Ta₂₀.₇Hf₅.₆Sr₃.₄Lu₁.₆O₆₈.₇ glass by r²SCAN+rVV10 (remark: a learned potential made the glass) -> density 7.685 g/cm³, Young's modulus 87.0 GPa, mean coordination of the cations 6.03, mean bond length 2.100 Å, formation energy -3.23 eV/atom
GeTeSe glass (atomic ratio Ge:Te:Se = 35:44:21) by r²SCAN+rVV10 (remark: a learned potential made the glass) -> density 5.066 g/cm³, Young's modulus 21.5 GPa, mean coordination 2.73, mean bond length 2.574 Å, formation energy -0.0283 eV/atom
Al₃₀.₈Y₉.₂O₆₀ glass by r²SCAN+rVV10 (remark: a learned potential made the glass) -> density 3.658 g/cm³, Young's modulus 131 GPa, mean coordination of the cations 4.93, mean bond length 1.951 Å, formation energy -3.38 eV/atom
amorphous In47Sn21Zn20Al12 oxide by r²SCAN+rVV10 (remark: a learned potential made the glass) -> density 6.272 g/cm³, Young's modulus 113 GPa, mean coordination of the cations 5.35, mean bond length 2.081 Å, formation energy -1.91 eV/atom
amorphous Si66Mg19P15 oxide by r²SCAN+rVV10 (remark: a learned potential made the glass) -> density 2.399 g/cm³, Young's modulus 64.6 GPa, mean coordination of the cations 4.11, mean bond length 1.687 Å, formation energy -2.87 eV/atom
Zn₃₃In₉.₂Sn₃.₇O₅₄.₁ glass by r²SCAN+rVV10 (remark: a learned potential made the glass) -> density 6.042 g/cm³, Young's modulus 94.7 GPa, mean coordination of the cations 4.56, mean bond length 2.033 Å, formation energy -1.62 eV/atom
amorphous 69.1SnO$_{2}$-24.5ZnO-6.4Ga$_{2}$O$_{3}$ (mol%) by r²SCAN+rVV10 (remark: a learned potential made the glass) -> density 6.296 g/cm³, Young's modulus 130 GPa, mean coordination of the cations 5.40, mean bond length 2.041 Å, formation energy -1.75 eV/atom
In₁₆.₂Ge₁₀.₈Sn₉O₆₄ glass by r²SCAN+rVV10 (remark: a learned potential made the glass) -> density 6.178 g/cm³, Young's modulus 106 GPa, mean coordination of the cations 5.40, mean bond length 2.044 Å, formation energy -1.77 eV/atom